First-principles data

Formula, Symmetry, System, Functional, Remark, Maximum zone-center phonon frequency (no LO-TO splitting) [cm^-1]
rhombohedral Hf2PTe2, R-3m, on the lattice of Hf2PSe2, rVV10, without LO-TO splitting, 363
Hf5Ta, P-62m, -, DFT (PBEsol), without LO-TO splitting, 157
orthorhombic N2OTi2, Cmc2_1, -, PET-OMAD-S (machine-learned potential), without LO-TO splitting, 854
orthorhombic BaCaIn2N2, Imma, -, DFT (PBEsol), without LO-TO splitting, 589
ScSbSe, I4/mmm, on the lattice of ScAsSe, r2SCAN meta-GGA, without LO-TO splitting, 237
trigonal SeTeTi, P-3m1, on the lattice of HfSeTe, BEEF-vdW, without LO-TO splitting, 235
cubic GeZn3, Pm-3m, -, PET-OMAD-S (machine-learned potential), without LO-TO splitting, 168
tetragonal CGe3Ta8, P422, -, DFT (PBEsol), without LO-TO splitting, 335